Calculated properties

Q: What does DFT-HSE06 give for a neutral C interstitial in PtAu3 [Pmm2] (32-atom cell, Pt-rich) (remark: doubtful: it includes the strain energy of another functional's geometry)?
A: The formation energy is 2.59 eV.

Q: What does HISS give for orthorhombic Cd₂OSe [Pnma]?
A: The theoretical widest gap near the Fermi level is 0.954 eV and the theoretical gap between filled and empty levels is 0.954 eV.

Task: estimate the HSE12s result for P on the As site (next to 2 Al and 2 B) in monoclinic Al₃B₂As₅ [Cm] (substitution level 1/25).
Answer: theoretical widest gap near the Fermi level 1.358 eV and theoretical gap between filled and empty levels 1.358 eV

Q: What does HSEsol give for the (010) surface of Ga2Al3P3Sb2 [Imm2] (10.1 Å film)?
A: The ionization potential is 5.15 eV.

Task: estimate the AM05 result for In on the Tl site (site 1 of 2) in tetragonal Tl₆SI₄ [P4/mnc] (substitution level 1/24) (remark: doubtful: it includes the strain energy of another functional's geometry).
Answer: substitution energy 0.32 eV

Q: What does DFT-PBEsol give for a (1 1 0)-oriented surface of NiAs-type IrSn (slab thickness = 10.4 Å)?
A: The theoretical band gap is 0.00 eV.

Q: What does DFT-PBEsol give for a (1 0 1)-oriented surface of tetragonal Ra₂TeH₂ [I4/mmm] (slab thickness = 4.2 Å)?
A: The surface energy is 0.45 J/m2.

Q: What does DFT-HSE06 give for the (101) surface of Mg4SnSb [P4/mmm] (7.8 Å film)?
A: The theoretical band gap is 0.00 eV.

Q: What does PET-MAD-S 1.6+D3(BJ) (machine-learned potential) give for orthorhombic Sr₂CdPAs [Cmc2₁]?
A: The bulk modulus is 46 GPa.

Task: estimate the PBEsol+DMFT result for a slab cut parallel to the (0001) plane of CrPd₃Cu₃ (roughly 11 angstroms thick, using the ordered phase's crystallographic axes) (remark: not the ground state).
Answer: largest lasting moment of a d shell in the paramagnet 4.417 μB and largest instantaneous moment of a d shell 4.489 μB

Q: What does DFT-PBEsol give for monoclinic SnAu₂SbBi₂ [Cm]?
A: The lattice constant a is 7.989 Å, the lattice constant b is 4.634 Å, the lattice constant c is 9.116 Å, the density is 10.85 g/cm³, the mean distance to the nearest neighbour is 2.865 Å and the mean distance from Sn to its 4 nearest neighbours is 2.869 Å.

Task: estimate the HISS+SOC result for orthorhombic ordered GaSe₀.₇₅S₀.₂₅ [Pmc2₁].
Answer: theoretical band gap 2.35 eV

Q: What does r2SCAN+D3(BJ) give for an isolated sheet of monoclinic ordered GaSe₀.₅S₀.₅ [Cm] (layer number N = 1)?
A: The mean distance to the nearest neighbour is 2.370 Å, the height between the outermost atoms is 4.828 Å, the lattice constant a is 3.668 Å and the lattice constant b is 19.03 Å.

Q: What does N12 give for As substituting for S (next to 1 Hg and 3 Zn) in Cd2HgZn3S6 [P3m1] (1 in 18) (remark: doubtful: the moment doesn't fit the electron count, so bands are partly filled on this k-mesh)?
A: The net spin moment of the cell is 0.556 μB and the largest spin moment on one atom is 0.101 μB.

Q: What does SevenNet-0 (machine-learned potential) give for trigonal MnRh₃Ga₂ [P3̄m1]?
A: The elastic constant C44 is 30.07 GPa, the Poisson's ratio (Hill average) is 0.428, the longitudinal speed of sound in a polycrystal is 4.652 km/s, the transverse speed of sound in a polycrystal is 1.650 km/s and the elastic Debye temperature is 231.0 K.

Q: What does DFT-r2SCAN give for orthorhombic TaNbSbO₇F [Amm2]?
A: The electron effective mass is 0.34 m_e.